Calculated properties

Task: estimate the hybrid DFT (HSE06) result for beta-germanium(IV) nitride [P6_3/m] (+2% biaxial strain parallel to (11-20)).
Answer: theoretical band gap 3.52 eV

Task: estimate the TASK result for Nb2SbO7F [Cmmm] (+3% biaxial strain in the (001) plane, other dimensions held).
Answer: theoretical smallest direct gap 2.696 eV

Q: What does DFT (LDA) give for Fe1 Ga4 Sc2 Sn2 [I4/mmm] (ε_biax = +1.5% in the (001) plane, all other strains zero) (remark: doubtful)?
A: The density of states within about 0.2 eV of the Fermi level is 0.261 states/eV per atom.

Task: estimate the DFT (LDA) result for Ge1 In2 O5 Zn1 [P3m1].
Answer: formation energy -1.45 eV/atom